Formula & Space group & System & Theory & Largest host-atom relaxation distance [Å] \\
\hline
PbSb2O6 & P-31m & neutral Pb interstitial, 27-atom cell & r2SCAN meta-GGA & 1.780 \\
Cr2O3 & R-3c & neutral F interstitial, 40-atom cell & DFT (PBEsol) & 0.233 \\